HSE06 gives the Cl_O defect in melt-quenched amorphous InGaZnO₄ (quench rate: 3 K/ps) (O site with bonds of 1.85 Å to Ga, 1.96 Å to Zn, and 2.16 and 2.38 Å to In before substitution) (remark: a learned potential made the glass; not checked against measurements; one site in one model) a reaction energy Er for occupying the vacant O site from ½Cl₂ (charge state going from 0 to +1, electron chemical potential at the CBM, negative if downhill) of -0.58 eV and a reaction energy Er for occupying the vacant O site from ½Cl₂ (charge state going from +2 to +1, electron chemical potential at the CBM, negative if downhill) of -2.22 eV.